DFT results

| compound | space group | functional | remark | result |
|---|---|---|---|---|
| Ba3Te2O9 | P63/mmc | r²SCAN | - | mean phonon frequency (Ba) 94 cm-1; mean phonon frequency (Te) 247 cm-1; mean phonon frequency (O) 415 cm-1 |
| GaAl2Te3 | C2/m | r2SCAN+rVV10 | - | mean phonon frequency (Ga) 155 cm-1; mean phonon frequency (Al) 274 cm-1; mean phonon frequency (Te) 102 cm-1 |
| half-Heusler ThRhSb | - | r2SCAN+rVV10 | - | mean phonon frequency (Th) 107 cm-1; mean phonon frequency (Rh) 108 cm-1; mean phonon frequency (Sb) 129 cm-1 |
| CaNiGe2O6 | C2/c | r2SCAN+U | - | mean phonon frequency (Ca) 212 cm-1; mean phonon frequency (Ni) 217 cm-1; mean phonon frequency (Ge) 298 cm-1; mean phonon frequency (O) 469 cm-1 |
| MoCl3 | P-31c | r2SCAN+U+rVV10 | - | mean phonon frequency (Mo) 176 cm-1; mean phonon frequency (Cl) 202 cm-1 |
| Rb3CrCl6 | R-3c | r2SCAN+U+rVV10 | - | mean phonon frequency (Rb) 76 cm-1; mean phonon frequency (Cr) 242 cm-1; mean phonon frequency (Cl) 163 cm-1 |
| Ti2Ga3 | P4/m | r²SCAN | - | mean phonon frequency (Ti) 230 cm-1; mean phonon frequency (Ga) 161 cm-1 |
| 1T-Ta2CS2 | P-3m1 | r2SCAN+rVV10 | - | mean phonon frequency (Ta) 140 cm-1; mean phonon frequency (C) 598 cm-1; mean phonon frequency (S) 305 cm-1 |
| BaYF5 | C2/c | r²SCAN | - | mean phonon frequency (Ba) 107 cm-1; mean phonon frequency (Y) 201 cm-1; mean phonon frequency (F) 264 cm-1 |
| AgScTe2O8 | Cmmm | r²SCAN | - | mean phonon frequency (Ag) 111 cm-1; mean phonon frequency (Sc) 244 cm-1; mean phonon frequency (Te) 233 cm-1; mean phonon frequency (O) 418 cm-1 |
| Rb2CuTaS4 | Fddd | r2SCAN+rVV10 | - | mean phonon frequency (Rb) 69 cm-1; mean phonon frequency (Cu) 132 cm-1; mean phonon frequency (Ta) 155 cm-1; mean phonon frequency (S) 241 cm-1 |
| LiSrCoF6 | P21/c | r2SCAN+U | - | mean phonon frequency (Li) 346 cm-1; mean phonon frequency (Sr) 136 cm-1; mean phonon frequency (Co) 281 cm-1; mean phonon frequency (F) 276 cm-1 |
| NaZnAs | P4/nmm | r²SCAN | - | mean phonon frequency (Na) 148 cm-1; mean phonon frequency (Zn) 127 cm-1; mean phonon frequency (As) 144 cm-1 |
| BaIrF6 | R-3 | r²SCAN | - | mean phonon frequency (Ba) 92 cm-1; mean phonon frequency (Ir) 190 cm-1; mean phonon frequency (F) 310 cm-1 |
| LaRu2As2 | I4/mmm | r²SCAN | - | mean phonon frequency (La) 89 cm-1; mean phonon frequency (Ru) 170 cm-1; mean phonon frequency (As) 192 cm-1 |
| Sr2InRh3O8 | R3m | r²SCAN | - | mean phonon frequency (Sr) 135 cm-1; mean phonon frequency (In) 170 cm-1; mean phonon frequency (Rh) 245 cm-1; mean phonon frequency (O) 448 cm-1 |
| Li2ZnW2O8 | P-1 | r²SCAN | - | mean phonon frequency (Li) 353 cm-1; mean phonon frequency (Zn) 159 cm-1; mean phonon frequency (W) 197 cm-1; mean phonon frequency (O) 474 cm-1 |
| Cs2GeCl6 | Fm-3m | r2SCAN+rVV10 | - | mean phonon frequency (Cs) 61 cm-1; mean phonon frequency (Ge) 198 cm-1; mean phonon frequency (Cl) 175 cm-1 |
| LiBeP | P4/nmm | r²SCAN | - | mean phonon frequency (Li) 279 cm-1; mean phonon frequency (Be) 444 cm-1; mean phonon frequency (P) 276 cm-1 |
| ZnInGaS4 | I-4 | r²SCAN | - | mean phonon frequency (Zn) 145 cm-1; mean phonon frequency (In) 127 cm-1; mean phonon frequency (Ga) 184 cm-1; mean phonon frequency (S) 260 cm-1 |
| Ag2MnAlTe4 | I-4 | r2SCAN+rVV10 | - | mean phonon frequency (Ag) 84 cm-1; mean phonon frequency (Mn) 165 cm-1; mean phonon frequency (Al) 269 cm-1; mean phonon frequency (Te) 103 cm-1 |
| Sc4In2O9 | P-3c1 | r²SCAN | - | mean phonon frequency (Sc) 284 cm-1; mean phonon frequency (In) 172 cm-1; mean phonon frequency (O) 422 cm-1 |
| Fe2Sn(PO4)3 | R-3c | r2SCAN+U | Force constants that were fitted to randomly displaced supercells do give a clearly imaginary mode, which these waves may have missed | mean phonon frequency (Fe) 252 cm-1; mean phonon frequency (Sn) 122 cm-1; mean phonon frequency (P) 636 cm-1; mean phonon frequency (O) 490 cm-1 |
| YMnF5 | C2/c | r2SCAN+U | - | mean phonon frequency (Y) 196 cm-1; mean phonon frequency (Mn) 210 cm-1; mean phonon frequency (F) 256 cm-1 |
| W7MoSe16 | P-6m2 | r2SCAN+rVV10 | - | mean phonon frequency (W) 168 cm-1; mean phonon frequency (Mo) 238 cm-1; mean phonon frequency (Se) 200 cm-1 |
| AuInO2 | R-3m | r²SCAN | - | mean phonon frequency (Au) 92 cm-1; mean phonon frequency (In) 172 cm-1; mean phonon frequency (O) 450 cm-1 |
| SrGa3(BO3)4 | R32 | r²SCAN | - | mean phonon frequency (Sr) 144 cm-1; mean phonon frequency (Ga) 203 cm-1; mean phonon frequency (B) 851 cm-1; mean phonon frequency (O) 499 cm-1 |
| spinel CdMn2O4 | - | r2SCAN+U | - | mean phonon frequency (Cd) 131 cm-1; mean phonon frequency (Mn) 270 cm-1; mean phonon frequency (O) 436 cm-1 |
| La2O2(SO4) | C2/c | r²SCAN | - | mean phonon frequency (La) 138 cm-1; mean phonon frequency (S) 682 cm-1; mean phonon frequency (O) 454 cm-1 |
| SrAsO3 | P1 | r²SCAN | - | mean phonon frequency (Sr) 130 cm-1; mean phonon frequency (As) 274 cm-1; mean phonon frequency (O) 423 cm-1 |
| β-Ca(BH4)2 | P42/m | r²SCAN | - | mean phonon frequency (Ca) 147 cm-1; mean phonon frequency (B) 573 cm-1; mean phonon frequency (H) 1318 cm-1 |
| acetic acid (C2H4O2) | Pna21 | r2SCAN+rVV10 | - | mean phonon frequency (C) 855 cm-1; mean phonon frequency (H) 1632 cm-1; mean phonon frequency (O) 493 cm-1 |